Simulation summary

At the r2SCAN level, hexagonal Li₅AuAs₂ in P6₃/mmc shows a shear modulus of 19 GPa and an E-modulus of 49 GPa.

At the r2SCAN level, orthorhombic KLi₄Eu₂P₄ in Immm shows a shear modulus of 32.1 GPa and an E-modulus of 76 GPa.

According to PBE, V3CrSiB4 in Pmmn has a shear modulus of 212 GPa and an E-modulus of 501 GPa.

According to r2SCAN, orthorhombic LaCo₂Si₃ in Cmcm has a shear modulus of 82 GPa and an E-modulus of 210 GPa.